Ru-for-Ni substitution at the coincidence-site-lattice interface of NiAl(110) with O-terminated α-quartz SiO<sub>2</sub>(0001), one solute atom per 1.74 nm², matched at 15:8 surface cells, rotated by 30°, SiO2 strained by 2.9% and 0.8% / r2SCAN meta-GGA (remark: not checked against measurements; an idealized interface, with no sites tried inside the SiO2; the partner has distorted; the fracture surfaces are metastable; the conductor would break within itself first; the bare oxygen-rich face may have a lower form) / E<sub>seg</sub>^FS, substitutional solute from bulk NiAl to the NiAl fracture surface (negative = bound) -0.35 eV